{"formula": "loss of one H atom from adsorbed NH3 to the Ru(10-15) surface, leaving NH2* and H*", "xc": "rev-vdW-DF2", "remark": "not checked against measurements", "reaction energy at infinite separation of the adsorbed species [eV]": -0.58}
{"formula": "the reaction Al(CH3)Cl* → AlCl* + CH3* on Mo(110)", "xc": "r²SCAN+rVV10//rev-vdW-DF2", "remark": "this method puts whole depositions too far uphill; a pose with a barely broken bond is lower", "reaction energy at infinite separation of the adsorbed species [eV]": -0.75}